First-principles data

[ωB97M-V//ωB97X-D3(BJ)] gaseous NbCl5(PMe3), name: pentachloro(trimethylphosphine)niobium: Nb 4d share of the extra electron's orbital in the relaxed anion = 69 %, Cl 3p share of the extra electron's orbital in the relaxed anion = 25 %, share of the extra electron's orbital in the relaxed anion that lies outside the free atoms' occupied shells = 5 %, root-mean-square radius of the extra electron's orbital in the relaxed anion = 1.7 Å